Crystal; Case; Method; Remark; log10 of the Ru(0001)/SiOCH uptake rate ratio at 150 °C
bare Ru(0001) versus methylated amorphous SiO2 (a model of SiOCH), with 2.8 Si-CH3 and 1.4 OH per nm²; "initial uptake of tricarbonyl(trimethylenemethane)ruthenium after the inhibitor 3-hexyne (100 Pa; a full layer wherever it stays), precursor at 10 Pa"; transition-state theory on rev-vdW-DF2//r2SCAN+rVV10 (no better than guessing on published processes); "this method missed its lab check on sticking probabilities; first steps on ideal surfaces, not a film's selectivity; one patch of a glass that a learned potential made; the slab may have a lower form; this approach missed its lab check on selectivity; uptake on Ru(0001) is rough; uptake on SiOCH may be too low"; -13.8